Simulation summary

At the PBEsol on r²SCAN+rVV10 geometries level, a freestanding Hf0.5Zr0.5O2 membrane with (010) faces and 6 cation layers, derived from the polar oIII polymorph (Pca2_1) (polar axis along c, alternating Hf and Zr planes, clean surfaces) (remark: not checked against measurements; it may have no barrier to the lower form; only metastable) shows an E_surf (mean of both faces) of 1.80 J m-2, an energy above the bulk monoclinic (P21/c) polymorph of 553.9 meV per cation and an abs(E_vac(top face) − E_vac(bottom face)) of 0.00 eV.